Calculated properties

[harmonic transition-state theory on rev-vdW-DF2] the reaction H2O* → OH* + H* on Rh(111) precovered with 11.9 F per nm², 1.01 nm² cell (remark: this method missed its lab check on clean surfaces' barriers): log10(k1/s⁻¹), forward step, T = 200 °C = -11.5, log10(k1/s⁻¹), forward step, T = 300 °C = -7.2, log10(k1/s⁻¹), forward step, T = 400 °C = -4.1, lg(k_rev/s⁻¹) at 300 °C, site-normalised, unit coverages = 9.2, log10(sr) at 300 °C, with sr the reactive sticking coefficient without blocking by the layer = -11.3
[harmonic transition-state theory on RPBE//rev-vdW-DF2] reaction Ir(EtCp)(chd)* → Ir(cyclo[C(CHCH3)CHCHCHCH])(chd)* + H* on Ir(211) precovered with 7.7 NH per nm², 1.82 nm² cell, chd: 1,3-cyclohexadiene (remark: an adsorbate's ring lies on the surface, and has nearly left its metal; may be too fast, as any rise to the separated fragments isn't counted; the reactant is unbound in this method, so this means little): log10(k1/s⁻¹), forward step, T = 200 °C = 1.9, log10(k1/s⁻¹), forward step, T = 300 °C = 3.9, log10(k1/s⁻¹), forward step, T = 400 °C = 5.3
[harmonic transition-state theory on r2SCAN+rVV10//rev-vdW-DF2] the reaction Ru(dmpd)2* + O* → Ru(CH3C(CH)CHC(CH2)CH3)(dmpd)* + OH* on Ru(0001) precovered with 7.5 O per nm², 1.59 nm² cell, dmpd: 2,4-dimethylpentadienyl (remark: the same calculation in rev-vdW-DF2 missed its lab check on clean surfaces' barriers; may be too fast, as any rise to the separated fragments isn't counted): log10 of the forward rate constant in s⁻¹ at 200 °C, per site at unit coverages = 5.6, log10 of the forward rate constant in s⁻¹ at 300 °C, per site at unit coverages = 6.9, log10 of the forward rate constant in s⁻¹ at 400 °C, per site at unit coverages = 7.9
[harmonic transition-state theory on rev-vdW-DF2] Al(CH3)3* dissociation into Al(CH3)2* and CH3* on Al-precovered Mo(321) (5.4 Al/nm²), slab area 1.11 × 10⁻¹⁴ cm² per cell (remark: this method missed its lab check on clean surfaces' barriers; an adsorbed state may be short-lived; it may split as it lands; the barrier may be too low, as DFT didn't follow the whole path; may be too fast, as any rise to the separated fragments isn't counted): log10(k1/s⁻¹), forward step, T = 200 °C = 12.4, log10(k1/s⁻¹), forward step, T = 300 °C = 12.5, log10(k1/s⁻¹), forward step, T = 400 °C = 12.5
[harmonic transition-state theory on optB88-vdW//rev-vdW-DF2] the reaction Ru(CO)4* → Ru(CO)3* + CO* on Al-terminated RuAl(100) precovered with 14.9 Al per nm², 1.07 nm² cell (remark: the same calculation in rev-vdW-DF2 missed its lab check on clean surfaces' barriers; the layer is metastable; may be too fast, as any rise to the separated fragments isn't counted): log10(k1/s⁻¹), forward step, T = 200 °C = 12.2, log10(k1/s⁻¹), forward step, T = 300 °C = 12.2, log10(k1/s⁻¹), forward step, T = 400 °C = 12.3, common logarithm of the reaction probability per molecule striking the surface from the gas at 300 °C = 0.0
[harmonic transition-state theory on rev-vdW-DF2] reaction Hf(N(CH3)2)3(NH3)(Cp)* → Hf(N(CH3)2)2(NH3)(Cp)* + N(CH3)2* on Hf/N-terminated HfN(100) (remark: this method missed its lab check on barriers): log10(k1/s⁻¹), forward step, T = 200 °C = 6.8, log10(k1/s⁻¹), forward step, T = 300 °C = 7.9, log10(k1/s⁻¹), forward step, T = 400 °C = 8.7, lg(k_rev/s⁻¹) at 300 °C, site-normalised, unit coverages = 0.7
[harmonic transition-state theory on rev-vdW-DF2] reaction Ni(Me-amd)2* → Ni(Me-amd)* + Me-amd* on Al/Ni-terminated NiAl(110) precovered with 7.3 CH3 per nm², 1.64 nm² cell, Me-amd: N,N'-dimethylacetamidinate (remark: this method missed its lab check on clean surfaces' barriers; the surface itself rearranges; a bond is so stretched that an adsorbate may be little more than its pieces; the layer rearranges into a higher form than its reference, and a lower one may exist; may be too fast, as any rise to the separated fragments isn't counted): log10(k1/s⁻¹), forward step, T = 200 °C = 10.3, log10(k1/s⁻¹), forward step, T = 300 °C = 11.1, log10(k1/s⁻¹), forward step, T = 400 °C = 11.6
[harmonic transition-state theory on r2SCAN+rVV10//rev-vdW-DF2] the reaction Ni(acac)2* → Ni(acac)* + acac* on Ni/Si-terminated NiSi(111) precovered with 2.6 N(CH3)2 per nm², 1.54 nm² cell, acac: acetylacetonate (remark: the same calculation in rev-vdW-DF2 missed its lab check on clean surfaces' barriers; the layer rearranges into a higher form than its reference, and a lower one may exist; an adsorbed state may be short-lived; a lower path may have been missed; may be too fast, as any rise to the separated fragments isn't counted; DFT didn't follow the whole path): log10(k1/s⁻¹), forward step, T = 200 °C = 13.0, log10(k1/s⁻¹), forward step, T = 300 °C = 13.1, log10(k1/s⁻¹), forward step, T = 400 °C = 13.1